DFT results

Within r2SCAN, the point defect Znᵢ in BN [F4̄3m] (charge-neutral) is found to have a d(Zn–N) to the closest N atom of 1.80 Å, a Zn–N stretching force constant for the nearest N atom of 21.5 eV/Å², a separation of zinc from its 2nd nearest neighbouring nitrogen atom of 1.81 Å, a k_stretch(Zn–N) for the 2nd closest N atom to Zn of 20.3 eV/Å², a Zn–N distance (3rd nearest N atom) of 1.83 Å and a spring constant for stretching between zinc and the 3rd closest nitrogen atom of 18.2 eV/Å².